Simulation summary

iron nickel silicide (FeNiSi$_{2}$) (P4/mmm, tetragonal); MACE-MPA-0 (machine-learned potential); formation energy: -0.4 eV/atom
RbCs2K2F5 (C2/m); PBEsol; mean electron effective mass: 0.46 m_e